DFT results

Ca₂SCl₂ (R3̄m, no. 166), O-for-S substitution (O(S)), 1 in 7
functional: evGW0@r²SCAN
calculated widest DOS gap near the Fermi level EF: 6.567 eV
calculated E_LUMO − E_HOMO: 6.567 eV

BiSb₃Se₄Te₂ (Cm, no. 8), N-for-Se substitution (N(Se)) (site 2 of 4), 1 in 12
functional: HSE06+D3(BJ)
calculated widest DOS gap near the Fermi level EF: 0.804 eV
calculated E_LUMO − E_HOMO: 0.000 eV

MgGaAlO₄ (C2/m, no. 12), Cd-for-Ga substitution (Cd(Ga)), 1 in 6
functional: HSE06
calculated widest DOS gap near the Fermi level EF: 4.113 eV
calculated E_LUMO − E_HOMO: 0.746 eV
net spin magnetisation per cell: 1 μ_B
highest spin moment of any atom: 0.407 μ_B

LiAgAl₂Se₄ (I4̄, no. 82), neutral vacancy on the Se sublattice (V(Se)), 32-atom cell
functional: AM05
calculated widest DOS gap near the Fermi level EF: 2.025 eV
calculated E_LUMO − E_HOMO: 2.025 eV

Ba3Se2Po (P-3m1), neutral H interstitial, 24-atom cell
functional: DD-RSH-CAM
remark: doubtful: the run may have ended in a false, metastable or unconverged electronic or spin state
calculated widest DOS gap near the Fermi level EF: 0.656 eV
calculated E_LUMO − E_HOMO: 0.000 eV
net spin magnetisation per cell: 0.500 μ_B

AgInSSe (I2₁2₁2₁, no. 24), Ga-for-In substitution (Ga(In)), 1 in 8
functional: B3LYP
calculated widest DOS gap near the Fermi level EF: 1.461 eV
calculated E_LUMO − E_HOMO: 1.461 eV

H₄CoO₂Br₂ (C2/m, no. 12)
functional: r²SCAN0
remark: doubtful
calculated widest DOS gap near the Fermi level EF: 5.490 eV

Li₃LaAt₆ (C2, no. 5), neutral vacancy on the Li sublattice (V(Li)) (site 1 of 3), 30-atom cell
functional: optPBE-vdW
calculated widest DOS gap near the Fermi level EF: 2.488 eV
calculated E_LUMO − E_HOMO: 0.000 eV